ordered Mg₀.₂₅Cd₀.₂₅Zn₀.₅O in Pm by MACE-MPA-0+D3(BJ) (machine-learned potential) → energy of mixing from CdZnO2 and MgZnO2 in the P3m1 structure 0.371 meV/atom